Simulation summary

HISS predicts that the O-site N dopant in low-density a-InGaZnO4 (5.24 g/cc) (mean over sites) (remark: a learned potential made the glass; not checked against measurements, and a related check on crystals missed) has an incorporation energy of ½N2 into the O vacancy (initial charge 0, final charge -1, Fermi energy at the CBM, negative if exothermic) of -0.34 eV and an incorporation energy of ½N2 into the O vacancy (initial charge +2, final charge -1, Fermi energy at the CBM, negative if exothermic) of -1.37 eV.